First-principles data

formula, symmetry, system, functional, remark, result, expt.
RbKInP, #186, lattice parameters set to RbKNaP values, r2SCAN, -, computed minimum direct energy gap 0.653 eV, -
MgAg₂F₈, #97, lattice parameters set to MgCu₂F₈ values, HSE06, -, computed minimum direct energy gap 3.160 eV; median optical transition energy E_med 6.479 eV, -
C₂H₈MgN₂O₄S₂, #14, at 4 GPa, HSE06+D3, -, computed minimum direct energy gap 5.345 eV, -
alpha-cesium lead bromide, -, uniaxial strain ε = +1% along [110], LDA, -, computed minimum direct energy gap 1.119 eV, -
In2TiF6, P-3m1, +0.8% uniaxial strain along [1-100], HSE06, -, computed minimum direct energy gap 3.974 eV; strain energy -0.056 meV/atom; uniaxial stress σ (positive in tension) -0.085 GPa, -
Al₈As₇Sb, #121, -, HSE06, -, computed minimum direct energy gap 1.938 eV, -
SiGeO₄, #4, -, B1WC, -, computed minimum direct energy gap 5.645 eV, -
InSc₂Al₄N₇, #160, -, HSE06, -, computed minimum direct energy gap 2.686 eV, -
MgPb2SeTe2, Immm, -, WC, -, computed minimum direct energy gap 0.984 eV, -
SrCF, #12, "(001) in-plane biaxial strain of -4.5%, no out-of-plane cell relaxation", WC, -, computed minimum direct energy gap 3.353 eV, -
In2Te3, Cmc21, -0.5% biaxial strain in the (001) plane, HSE06+D3, -, computed minimum direct energy gap 0.994 eV, unstrained In2Te3 (F-43m): smallest direct gap 1.14 eV (298 K)
Mg₂PSb₃, #36, -, TPSSh, -, computed minimum direct energy gap 0.876 eV, -
Sc₄TeSe₅, #5, -, HSE06, -, computed minimum direct energy gap 1.738 eV; median optical transition energy E_med 4.205 eV, -
K₂LiBi, #63, -, HSE06, -, computed minimum direct energy gap 0.965 eV, -
MgZn₃SeTe₃, #160, -, evGW0@r2SCAN, -, computed minimum direct energy gap 2.835 eV, -
Hf₂SnGeO₈, #65, lattice parameters set to Hf₂TiGeO₈ values, DD-RSH-CAM, -, computed minimum direct energy gap 5.273 eV, -
V4Co5Sb5, I-4, +2% biaxial strain in the (100) plane, HSE06, "doubtful: the step to a band edge, which was taken from another method's bands, may not hold here", computed minimum direct energy gap 1.600 eV, -
cubic indium nitride, -, at 15 GPa, HSE06, -, computed minimum direct energy gap 0.844 eV, "InN (zincblende, F-43m) at ambient pressure: band gap 0.61 eV (direct)"
Sr₂TiSnO₆, #225, -, r2SCAN, -, computed minimum direct energy gap 3.583 eV, -
C₈H₁₀N₁₄O₄, #2, +2% (001) biaxial strain, vdW-DF, -, computed minimum direct energy gap 2.179 eV, -
C6Al2Cl10N2S4, P-1, at 2 GPa, DD-RSH-CAM, -, computed minimum direct energy gap 2.285 eV, -
C₃H₅AuClN, #11, at 0.5 GPa, GW (G0W0@HSE06), -, computed minimum direct energy gap 6.052 eV, -
InZnI₃, #12, -, HSEsol, -, computed minimum direct energy gap 3.273 eV; median optical transition energy E_med 5.800 eV, -
alpha-Bi₂SeO₅, -, "(010) in-plane biaxial strain of +4.5%, no out-of-plane cell relaxation", HSE06+D3(BJ), -, computed minimum direct energy gap 4.305 eV, -